Computed values

Calculations on MnCaF2I2 (space group #166) with DFT (PBE) yield a net magnetization of 0.83 μB/atom.